Computed values

We ran rev-vdW-DF2 on adsorbed Nb(CH₃)₃Cl₂ on Si-terminated NbSi₂(10-12) carrying 9.8 pre-adsorbed H per nm² (1.53 nm² cell) (remark: the layer rearranges into a higher form than its reference, and a lower one may exist) and found that its shortest bond from adsorbate Nb to surface Si is 2.49 Å, its shortest bond from adsorbate Nb to surface Nb is 3.29 Å, its shortest bond from adsorbate C to surface Si is 1.95 Å, its shortest bond from adsorbate C to surface Nb is 2.58 Å, its shortest bond from adsorbate H to surface Nb is 2.11 Å and its shortest bond from adsorbate Cl to surface Nb is 2.53 Å.